{"formula": "W2Co3Cu", "sg": "#166", "xc": "DFT-PBEsol", "K0 [GPa]": 294}
{"formula": "Ba2PtCuN", "sg": "#123", "xc": "DFT-PBEsol", "K0 [GPa]": 64}